{"compound": "MgPd4Ag4 intermetallic", "space_group": "I4/mmm", "method": "r2SCAN", "bulk elastic modulus [GPa]": 129}